Simulation summary

DFT-PBE predicts that ordered PbS0.5Se0.5 in #156 has a reciprocal of the direction-averaged inverse hole effective mass of 0.361 m0.
DFT-r2SCAN predicts that SnSiO4 in C2221 (remark: doubtful) has a reciprocal of the direction-averaged inverse hole effective mass of 3.930 m0.
DFT-PBEsol gives bromargyrite (AgBr) (biaxially strained by -0.5% in the (111) plane) (remark: doubtful) a reciprocal of the direction-averaged inverse hole effective mass of 0.493 m0. As measured, unstrained AgBr (Fm-3m) has a hole mass of 1.71 m_e (single crystal, polaron mass; one of two values from band anisotropy, cyclotron resonance).
DFT (LDA) gives a two-dimensional structure of MoCrO6 (biaxial strain ε∥ = +0.5%) a reciprocal of the direction-averaged inverse hole effective mass of 1.085 m0, a strain energy Es of 0.328 meV per atom and an average in-plane stress (tensile positive) of 0.622 N/m.